Simulation summary

Compound & Space group & System & Method & Remark & Result \\
\hline
GaLiK2F6 & Fm-3m & under 2.5 GPa pressure & HSE06 & doubtful & harmonic mean of the directional hole effective masses 2.620 m_e \\
B1 CdSe & - & shear strain of +5.4% between the [110] and [001] directions & rSCAN & - & strain energy Es 6.522 meV atom⁻¹; shear stress σs 1.690 GPa \\
C12H6Se6 & C2/c & under 8 GPa pressure & HSE06+D3(BJ) & doubtful: the cell isn't fully relaxed & calculated minimum direct band gap 1.268 eV \\
Hg2Cd2SSe2Te & Amm2 & - & HSE06 & doubtful: the gap is so narrow that the bands may be inverted & average electron effective mass 0.05 m_e \\
BaZnPb2 & I4/mmm & - & r2SCAN & - & average volume per atom 30.1 Å^3/atom \\
Mn2TmGe2 & I4/mmm & +3% (110) biaxial strain & PBEsol & doubtful & average DOS within approximately ±0.2 eV of the Fermi level 2.244 states/eV per atom \\
Ca3Ag2Sn & P4/mmm & - & PBEsol & - & frequency of the lowest Γ-point optical mode (negative values denote imaginary frequencies) 63.95 1/cm \\
Ni5Ir & P-62m & (0001) biaxial strain, ε∥ = +1.5%, ε⊥ = 0 & HSE06 & - & magnetic moment 0.80 μB per atom \\